CO(ads) on Ru(0001), 1.02 nm² surface supercell
functional: rev-vdW-DF2
remark: a forced packing, past saturation
work function for an areal density of 17.7 adsorbates per nm²: 7.14 eV
average Bader charge per adsorbate at a coverage of 17.7 nm⁻²: -0.21 e

Mo(110), with half a layer of O in threefold hollows (2×1), after adsorbing 21.5 F per nm², 1.12 nm² cell
functional: RPBE//r²SCAN+rVV10
remark: a rebuilt layer, which a real surface needn't reach; r2SCAN+rVV10 missed its lab check on level shifts
work function: 6.36 eV
ΔΦ relative to the unmodified surface: 1.46 eV

RuSi (Pm-3m), freestanding 0.73 nm thick membrane with (100) surface orientation, made, 5-layer slab, Si-terminated on both sides
functional: RPBE on rescaled r²SCAN geometries
remark: this method missed its lab check on elements' work functions
work function: 4.99 eV

C adlayer on the Si-terminated Mo5Si3(110) surface, 1.01 nm² surface supercell
functional: rev-vdW-DF2
work function for an areal density of 1.0 adsorbates per nm²: 5.02 eV
average Bader charge per adsorbate at a coverage of 1.0 nm⁻²: -1.40 e